## CoSnTa2O8 in No. 71
r2SCAN+U, with HSE06's ε∞ results
static dielectric constant: 48

## BaC2O5 in No. 15
DFT-HSE06 results
static dielectric constant: 5

## forsterite (Mg2SiO4) in No. 62
DFT-r2SCAN results
static dielectric constant: 7
expt.: static permittivity 6.2 (forsterite, at 1 MHz)

## MnSi3P5 in No. 1
DFT-r2SCAN results
static dielectric constant: 24

## cubic BaZrO3 in Pm-3m
DFT-r2SCAN results
static dielectric constant: 54
expt.: static permittivity 43 (perovskite, 298 K)

## La4O4(O2)3 in C2/m
r2SCAN+rVV10, with HSE06's ε∞ results
static dielectric constant: 16

## TcP in No. 216
HSE06+D3 results
static dielectric constant: 70

## HfP2O7 in No. 14
DFT-r2SCAN results
static dielectric constant: 7

## Tl2Hg4AlBr3Cl6 in No. 1
HSEsol results
static dielectric constant: 12

## wurtzite MgTe
DFT-r2SCAN results
static dielectric constant: 7
expt.: static permittivity 6.1 (β, wurtzite)